## HfZrO4 in Pc, Al on Zr's site next to Ti on Hf's site, polar orthorhombic phase, Hf and Zr in alternate (001) planes, charge -2, spin 1/2, about C1 symmetry, nucleus: Zr with 7 O at 2.05 to 2.23 Å, 3.4 Å from the atom with the most spin
r²SCAN on HSE06 geometries results
remark: not checked against measurements
e²qQ/h (⁹¹Zr): -17.9 MHz

## baddeleyite (O2Zr), Hf at the Zr position paired with C at the O position (Hf_Zr–C_O), charge -1, spin 1/2, on the O site with 4 Zr at a mean 2.21 Å, about C1 symmetry, nucleus: Zr with 6 O at 2.05 to 2.31 Å and 1 C at 2.27 Å, 2.27 Å from the atom with the most spin
PBEsol on HSE06 geometries results
remark: this charge is never the stable one
e²qQ/h (⁹¹Zr): -22.3 MHz
∫(ρ↑ − ρ↓) dV over the atom's Voronoi cell: 0.085 electrons